Simulation summary

Calculations on the band of the Si-O stretch of OH bonded to Hf and Si (mixed with the motion of the slab's own bonds; one mode per cell) at the reacting site before the step O-HfCl3* + H2S → O-HfCl2(SH)* + HCl (earlier: HfCl4 binds at O-H and loses Cl as HCl) on α-cristobalite SiO2(101) with a single-silanol density of 4.9 nm⁻² (lateral cell size 1.6 nm²) with rev-vdW-DF2 (remark: not checked against measurements; less sure, as it couples to atoms that were held) yield an IR band intensity per simulation cell (electric field along the surface normal) of 47 km/mol. Calculations on the band of the Si-H stretch of SiH bonded to C and two Si (one mode per cell) at the reacting site after the step SiH4(g) → SiH3* + H* (at the two atoms of one dimer (bare Si and bare C)) on clean 2×1-reconstructed Si(001) surface (lateral cell size 2.4 nm²) with PBEsol (remark: not checked against measurements; the product may have lower forms; rough, from few k-points) yield an in-plane infrared intensity I_x + I_y per cell of 1.8 km/mol.